First-principles data

According to rev-vdW-DF2, CH3C(CH3)NC(CH3)NCH(CH2)CH2 adsorbed on Al-terminated NiAl(100) has a shortest bond from adsorbate C to surface Al of 2.04 Å, a shortest bond from adsorbate N to surface Al of 1.92 Å, a longest C-C bond length within the adsorbate of 1.55 Å and a longest C-N bond length within the adsorbate of 1.51 Å.
At the rev-vdW-DF2 level, CH3NCH2 adsorbed on the Al-terminated Al3Ta(110) surface precovered with 17.2 Al atoms/nm² (A = 1.4 nm²) (remark: the surface itself rearranges) shows a shortest bond from adsorbate C to surface Al of 2.01 Å, a shortest bond from adsorbate N to surface Al of 1.95 Å, a longest C-H bond length within the adsorbate of 1.11 Å and a longest C-N bond length within the adsorbate of 1.49 Å.